formula & system & method & average DOS within approximately ±0.2 eV of the Fermi level [states/eV per atom] \\
\hline
TaPd3 & (10-10)-oriented slab, ~14 Å thick ({10-10} of the parent hexagonal lattice), outermost Pd replaced by Ni & DFT-HSE06 & 0.373 \\